Computed values

When H$_2$S adsorption on AlN(10$\bar{1}$0) bearing Al–NH$_2$ and N–H terminations, one per top atom (coverage 1.08 per nm², reacted: split into SH (unbound) and H (on N), 1 S-H bond opened) is calculated with r²SCAN+rVV10 (remark: not checked against measurements; other products may be lower), the energy change on reactive adsorption of the gas-phase molecule (negative if exothermic) is -0.65 eV.
When orthorhombic CaAuIn$_2$ (Cmcm, No. 63) (r2SCAN structure, axes a < c < b) is calculated with LAK + Boltzmann transport with a constant mean free path (remark: the same calculation in r2SCAN missed its lab check), the normal Hall coefficient at 295 K (low field along a, negative for n-type conduction) is 0.159 ×10⁻¹⁰ m³/C, the ordinary low-field Hall coefficient R$_H$ for B ∥ b at 295 K (negative for electrons) is 2.52 ×10⁻¹⁰ m³/C, the normal Hall coefficient at 295 K in a weak magnetic field parallel to c (negative for n-type conduction) is 2.03 ×10⁻¹⁰ m³/C and the directionally averaged low-field Hall coefficient R$_0$ at T = 295 K is 1.57 ×10⁻¹⁰ m³/C.
We ran HSE06 on r²SCAN geometries on an O atom (bonded to 1 In, 2 Ga and 1 Zn; 2.98 Å from the defect) at interstitial H (charge -1; as H on metal; nearest metals Ga at 1.8 Å, In at 2.0 Å, Ga at 2.9 Å, In at 2.9 Å and In at 3.0 Å) in amorphous InGaZnO$_4$ (remark: such values missed their lab check; a learned potential made the glass; usually not the lowest form at this charge) and found that its C_Q (e²qQ/h) of ¹⁷O is 3.53 MHz.
We ran HISS on amorphous indium gallium oxide (3:1 In:Ga) with one O replaced by Cl (mean over sites, Fermi level at the conduction band minimum, against ½Cl2 and ½O2) (remark: a learned potential made the glass; not checked against measurements; some sites trap no further electrons) and found that its defect formation energy E^f[X^q] for q = +1 is 2.48 eV.
We ran harmonic transition-state theory on RPBE//rev-vdW-DF2 on the reaction Ni(tmeda)(C2H4)Cl* → Ni(tmeda)Cl* + C2H4* on Al/Ni-terminated NiAl(110) (tmeda: tetramethylethylenediamine) (remark: only an estimate, as no saddle converged) and found that its log10 of the reverse rate coefficient in s⁻¹ per surface site at 300 °C, for unit coverages of the reacting species is 9.2.
We ran PBE0-D3(BJ) on gaseous Sn(allyl)2 and found that its shortest Sn-C bond length (center to ligand) is 2.254 Å, its r$_{max}$(Sn–C), central atom to ligand is 4.102 Å, its IAO charge on the central Sn is 0.54 e and its Bader charge of the central Sn atom is 0.84 e.
We ran ωB97M-V//ωB97X-D3(BJ) on gaseous HfF2 (name: hafnium difluoride) and found that its Hf(5d) character of the attached electron's orbital at the anion's equilibrium geometry is 93 %, its weight of the relaxed anion's excess-electron orbital outside the span of the occupied free-atom shells is 6 % and its r.m.s. radius of the attached electron's orbital in the geometry-optimised anion is 1.6 Å.
When bare Ru(0001) following fluorine adsorption, 5.3 × 10¹⁴ cm⁻² F added (0.76 nm² cell) is calculated with RPBE//r²SCAN+rVV10 (remark: r2SCAN+rVV10 missed its lab check on level shifts), the work function is 5.58 eV and the work-function difference, modified minus unmodified surface is 0.78 eV.
When InCl$_3$ adsorbed on clean Ge(100)-(2×2), primitive cell, buckled dimers (coverage 0.78 per nm², intact) is calculated with r²SCAN+rVV10 (remark: this method missed its lab check; partly dissociated, with a bond stretched by over 18%; counts from the monomer, though the vapour can be largely dimers; at best metastable, as a reacted form is lower in r2SCAN+rVV10), the E$_{slab}$+ads − E$_{slab}$ − E$_{ads}$,free is -2.76 eV.
When wurtzite GaN alloyed with Zn and Ti at 4.17% and 4.17% of the cation sites, respectively (stress-free, one quasi-random Ga44Zn2Ti2N48 cell, single domain) is calculated with r²SCAN+rVV10 (remark: this method missed its lab check), the piezoelectric tensor component d$_{33}$ is 2.9 pm/V, the piezoelectric tensor component d$_{31}$ is -1.5 pm/V, the piezoelectric tensor component d$_{15}$ is -3.1 pm/V and the effective piezoelectric coefficient d33,f of a clamped film along c is 2.12 pm/V.
We ran r²SCAN+rVV10 on atomic O adsorbed on Si0.5Ge0.5(100), with OH on each dimer's Si and H on its Ge, on alternate sides of the row (coverage 0.82 per nm²) (remark: one random arrangement of the alloy; a bond of the surface opens) and found that its net charge of the adsorbed species by Bader partitioning is -1.70 e, its ΔE$_{vac}$ on adsorption is -0.07 eV and its absolute net spin population of the adsorbate from Hirshfeld analysis is 0.00 μ_B.
When the reaction Co(CO)3(NO) → Co(CO)2(NO)* + CO on methylated amorphous SiO$_2$ with 2.8 Si-CH$_3$/nm² and 1.4 OH/nm² (model of SiOCH) (1.45 nm² cell, gas at 10 Pa) is calculated with transition-state theory on HSE06-D3(BJ)//r²SCAN+rVV10 (remark: r2SCAN+rVV10 missed its lab check on sticking probabilities; its electronic state is in doubt; one patch of a glass that a learned potential made; the slab may have a lower form), the log10 of the site-normalised net rate (s⁻¹) at 150 °C, parallel reactions not considered is -10.5, the log10 of the site-normalised net rate (s⁻¹) at 250 °C, parallel reactions not considered is -8.4, the log10 of the site-normalised net rate (s⁻¹) at 350 °C, parallel reactions not considered is -6.9 and the log10 of the site-normalised net rate (s⁻¹) at 450 °C, parallel reactions not considered is -5.9.